Ti2MnB2 (titanium manganese boride) (space group P4/mbm) by r2SCAN meta-GGA -> e-ph-limited resistivity at 300 K, minimised over current direction 9.38 micro-ohm cm, ratio of the resistivity along the least conductive direction to that along the most conductive 3.05, phonon contribution to the resistivity at 77 K (Ziman formula, r2SCAN meta-GGA) 0.78 micro-ohm cm, phonon-limited temperature coefficient of resistivity α (r2SCAN, 300 K) 0.467 % per K, electron transport lifetime τ_tr at 300 K (Drude model, r2SCAN) 26.5 fs, ħω_p (r²SCAN) 3.30 eV
BeOHF (space group Pmn21) by HSE06 hybrid DFT -> volume 8.5 Å³ per atom
LiCu3S (lithium copper sulfide) (space group P4/nmm) by DFT (PBEsol) -> volumetric mass density 6.08 g cm⁻³, total DOS at the Fermi energy 0.15 per eV per atom
Sc-Ni-Pt compound Sc4NiPt3 (space group Im-3m) by r2SCAN meta-GGA -> volume 17.3 Å³ per atom
LaH3F6 (space group Pm-3) by HSE06 hybrid DFT (remark: without LO-TO splitting) -> top zone-centre optical mode 1412 cm^-1
AlSeBr (space group Pmn21) by HSE06 hybrid DFT -> calculated bandgap energy 4.06 eV
MgCu4P2 (space group P42/mnm) by a learned potential, quasi-harmonic to first order, on a structure that the potential relaxed and DFT didn't -> direction-averaged linear CTE at 300 K (MLIP) 19.2 10⁻⁶/K, average Grüneisen parameter at 300 K from a machine-learning potential 2.13, thermal pressure coefficient at 300 K from a machine-learning potential 5.96 MPa/K, a-axis CTE at 300 K (MLIP) 10.1 10⁻⁶/K, linear thermal expansion coefficient along the b axis at 300 K from a machine-learned potential 10.1 10⁻⁶/K, α_c (300 K, MLIP) 37.3 10⁻⁶/K
Hg3GeF6 (space group P2/m) by rev-vdW-DF2 -> volume 18.5 Å³ per atom